Simulation summary

orthorhombic C₅H₇Cl₂N₅ (Pnma) by r2SCAN+rVV10 => E(VB) − E(VB−1) 0.00 eV